DFT results

(101)-oriented Mn2Pt2AlSi surface (No. 11); r2SCAN meta-GGA; work function 4.45 eV
(201)-oriented Pt2Al3Si surface (No. 51); r2SCAN meta-GGA; work function 4.50 eV
ScCoPdSn (P4/nmm), (100) surface; r2SCAN meta-GGA; work function 4.04 eV
(301)-oriented FeNi2Ge2As surface (No. 62); r2SCAN meta-GGA; work function 4.89 eV
(01-12)-oriented PtAlO2 surface (No. 166); r2SCAN meta-GGA; work function 4.76 eV
(11-22)-oriented Mg3Co2Ru surface (No. 164); r2SCAN meta-GGA; work function 3.43 eV
(102)-oriented Sr2ScCrAsO3 surface (No. 129); r2SCAN meta-GGA; work function 2.75 eV
(211)-oriented dinickel boride surface (No. 140), without spin polarization; r2SCAN meta-GGA; work function 5.23 eV